LiBeSb (Cmc21), Hg substituting for Li, 1 in 8; HSE06 hybrid DFT; calculated largest eigenvalue gap in the neighborhood of the Fermi level: 0.633 eV; calculated occupied-unoccupied gap: 0.000 eV
full-Heusler TiRu2Ge, (110)-oriented surface, 8.5 Å thick layer; HSE06 hybrid DFT; mean density of states in a window of roughly ±0.2 eV centred on EF: 0.289 states/eV per atom
NiIn2Te4 (#82), Fe(Ni) defect, sublattice concentration 1/5; r2SCAN meta-GGA; unit-cell edge length a: 6.139 angstrom; unit-cell parameter c: 12.43 angstrom; average of the 4 shortest interatomic distances from the doping site: 2.645 angstrom; lattice volume change on a per-atom basis: 4.299 %
TiVAl2 (#139), (100)-oriented surface, 5.8 Å thick layer; r2SCAN meta-GGA (remark: doubtful: the cells may be in different spin or electronic states, so their differences needn't come from the stated change); electron work function: 4.2 eV